polar orthorhombic (Pca21) Hf0.5Zr0.5O2 with La on 12.5% of the cation sites and compensating vacancies on 3.12% of the O sites, (111) film at +2% biaxial strain, one quasi-random Hf14Zr14La4O62 cell, lowest unconstrained path found for polarization reversal in 32 formula units / r2SCAN+rVV10 (remark: the polar phase is strongly distorted; the saddle is unconfirmed) / volume per cation site (at the transition state) 35.68 Å³ / computed band gap (at the transition state) 4.01 eV
H2O2(ad) → 2 OH(ad) on Ir(111) (CH2CHCH2 precoverage: 2.9 nm⁻²), 1.03 nm² cell / optB88-vdW//rev-vdW-DF2 (remark: the same calculation in rev-vdW-DF2 missed its lab check on clean surfaces' barriers; it binds differently on the clean surface) / energy of the transition state less that on the clean surface, both relative to the gas 0.08 eV
amorphous 1:4:1 indium-gallium-zinc oxide, O atom (neighbours Ga at 1.84 Å (which has 4 O), Ga at 1.89 Å (4 O), Zn at 1.96 Å (4 O)), defect-free, quenched sample 7 / r2SCAN ΔSCF (remark: not checked against measurements; a learned potential made the glass) / core-level O 1s binding-energy shift (relative to its element's mean in the defect-free film) 0.15 eV
H/Si(100)-(2×1) at 1 ML coverage (one H on each dimerized Si), band of the Si-H stretch of SiH bonded to three Si (the lower in wavenumber of 2 such; 3 modes per cell) at the reacting site after the step Si-H* + Hf(MeCp)2Me(OMe) → Si-Hf(MeCp)2(OMe)* + CH4, 1.2 nm² cell / rev-vdW-DF2 (remark: the product may have lower forms) / mean length of the stretching bonds 1.510 Å
Zr on Al's site near the interface of amorphous ZrO2 on amorphous Al2O3, 1.0 Å into the amorphous Al2O3 from interface 1, at a site bonded to 5 O / hybrid DFT (HSE06) (remark: one site in one model; a metastable level; the glass itself may hold the carrier; this method missed its lab check) / transition level above valence band of amorphous ZrO2 (+1/0) 4.81 eV / transition level below conduction band of amorphous ZrO2 (+1/0) 0.26 eV / transition level above valence band of amorphous Al2O3 (+1/0) 4.82 eV / transition level below conduction band of amorphous Al2O3 (+1/0) 0.61 eV
reaction (Cp)* → cyclo[CCHCHCHCH]* + H* on Al-terminated RuAl(100) precovered with 3.7 I per nm², 1.07 nm² cell / optB88-vdW//rev-vdW-DF2 (remark: not checked against measurements) / reaction energy (each species adsorbed separately) 0.61 eV
amorphous In-Ga-O with In:Ga = 1:5, O atom (bonded to 4 Ga; 3.86 Å from the defect) at interstitial H (charge -1; as H on metal; nearest metals Ga at 1.5 Å, Ga at 2.7 Å, Ga at 2.8 Å, Ga at 2.9 Å and Ga at 3.1 Å) / HSE06 on r2SCAN geometries (remark: such values missed their lab check; a learned potential made the glass; usually not the lowest form at this charge) / quadrupole coupling C_Q of ¹⁷O 2.58 MHz
bare β-Si3N4(10-10), surface N atom (bonded to 2 Si, and to Zn of the adsorbate; level with the adsorbate-free surface's top heavy atom; one of 2 alike) beside intact adsorbed ZnEt2, coverage 0.76 per nm² / r2SCAN ΔSCF on r2SCAN+rVV10 geometries (remark: its lab check passed, but had no case like this; at best metastable, as a reacted form is lower) / core-level N 1s binding energy (from the vacuum level of the adsorbate-free surface, calibrated to one measured line) 401.48 eV / core-level N 1s binding-energy shift (relative to the substrate's own line) -2.04 eV / initial-state part of the N 1s shift (relative to the substrate's own line) -1.89 eV / final-state (screening) part of the N 1s shift (relative to the substrate's own line) -0.15 eV
SiC (polytype 3C, space group F-43m, dopant Be, C-site dopant occupancy 3.12%, concentration 1.5×10²¹ cm⁻³), periodic array of neutral dopants, at the undoped r2SCAN lattice, site symmetry -42m, no spin-orbit coupling / LAK on r2SCAN geometries (remark: not checked against measurements; another form is close in energy, and other methods may prefer it; the valence band edge is ill-defined) / computed mean energy of the majority-spin Be p level in the gap (above the valence band edge) 0.42 eV / computed bottom of the majority-spin Be p level in the gap (above the valence band edge) 0.22 eV / computed top of the majority-spin Be p level in the gap (above the valence band edge) 0.70 eV / filling of the majority-spin Be p level in the gap 100 % / share on Be of the majority-spin Be p level in the gap 26 %
aminated monoclinic HfO2(001), with 3.8 bridging NH2 and 3.8 bridging OH per nm², surface Hf atom (bonded to 5 O, and to O of the adsorbate; 1.4 Å below the adsorbate-free surface's top heavy atom) beside reacted CoCp(CO)2 (turned into C7H7CoNO2 (with NH2 from the slab, on Hf)), coverage 0.95 per nm² / r2SCAN ΔSCF on r2SCAN+rVV10 geometries (remark: its lab check passed, but had no case like this; the surface is metastable, as it has a lower form; its calibration, in a metal, may not carry over; other products may be lower; less sure, as electrons probably drifted into a level that the hole pulls down; less sure for a transition metal in a compound) / core-level Hf 4f7/2 binding energy (from the vacuum level of the adsorbate-free surface, calibrated to one measured line) 20.75 eV
amorphous Ga-Zn-O with Ga:Zn = 1:2, Zn atom (with a share of the trapped electrons; neighbours O at 1.96 and 1.96 Å; nearest metal Zn at 2.37 Å; 4.57 Å from the defect) at interstitial H (charge -1; as a hydroxyl; nearest metals Zn at 2.4 Å, Zn at 2.4 Å, Ga at 2.5 Å, Zn at 2.9 Å and Zn at 3.1 Å) / LAK ΔSCF on r2SCAN geometries (remark: not checked against measurements; a learned potential made the glass; metals trap two of the electrons, and in HSE06 such forms are almost never as stable as charge +1; includes a lasting rearrangement of the glass; without the cell's charged background, about 0.2 eV higher per unit of positive charge) / core-level Zn 2p binding-energy shift (relative to its element's mean in the defect-free film) 0.54 eV
h-BN in P63/mmc, Be on B's site next to Be on B's site, at the measured lattice, charge -1, spin 1/2, about C2 symmetry, nucleus: B with 3 N at 1.41 to 1.47 Å, 3.86 Å from the atom with the most spin, mean of 2 alike / r2SCAN on HSE06 geometries / quadrupole coupling eQVzz/h of ¹¹B 3.71 MHz / net spin on the atom (in its Voronoi cell) 0.004 electrons